Computed values

Within PET-OMat-S (machine-learned potential), cubic Mn<sub>3</sub>Ni (Pm-3m) is found to have a G<sub>Hill</sub> of 90.60 GPa, an aggregate Young's modulus Y (VRH) of 228.6 GPa, a single-crystal elastic constant C11 of 220.6 GPa, a single-crystal elastic constant C12 of 129.3 GPa, a single-crystal elastic constant C44 of 142.9 GPa and a VRH Poisson's ratio of 0.262.

Within PET-MAD-S 1.6 (machine-learned potential), tetragonal Fr<sub>2</sub>NbSeCl<sub>5</sub> (I4mm) (uniaxially strained by -1.5% along [001]) is found to have a mean atomic volume of 31.7 Å^3/atom.